Computed values

GGA-PBEsol run on zinc indium gallium oxide (ZnInGaO4) [No. 160], vacancy on O's site, ordered model, (1 Ga + 3 Zn)-coordinated O site, charge +2 (remark: its small supercell probably lowers the symmetry; a lower structure may have been missed; this charge state may not be the stable one) finished: d(vacancy–Ga) for the closest Ga = 2.26 Å, radial distance r from the vacancy site to each of the 2 nearest Zn atoms = 2.34 Å, 3rd shortest vacancy–Zn distance = 2.39 Å, radial distance r from the vacancy site to each of the 3 nearest O atoms = 2.49 Å